{"compound": "Sc3HfCu2", "space_group": "P4mm", "method": "r2SCAN meta-GGA", "electrons outside the atoms per formula unit": 0.26}
{"compound": "Fe6O7F5", "space_group": "C2", "method": "r2SCAN+U", "electron density of states mass [m_e]": 1.9, "effective density of conduction states at 300 K [per cm³]": 6.4e+19, "distance to the next conduction band of its spin [eV]": 1.53, "distance to the conduction bottom of the other spin [eV]": 1.34, "hole mass [m_e]": 1.8, "hole density of states mass [m_e]": 2.7}